Simulation summary

Crystal & Symmetry & Method & Result \\
\hline
TaCoRu & P6$_{3}$/mmc, #194 & r2SCAN meta-GGA & N(E) within ~0.2 eV of E$_{F}$ 0.604 states/eV per atom \\
Hf$_{4}$FeCu$_{3}$ & P4/mmm, #123 & DFT (PBEsol) & N(E) within ~0.2 eV of E$_{F}$ 1.026 states/eV per atom; spin polarization P close to the Fermi level 5.86 %; Voigt–Reuss–Hill shear modulus 41.69 GPa; VRH Young's modulus 114.3 GPa; elastic tensor component C$_{11}$ 187.5 GPa; elastic tensor component C$_{12}$ 123.5 GPa \\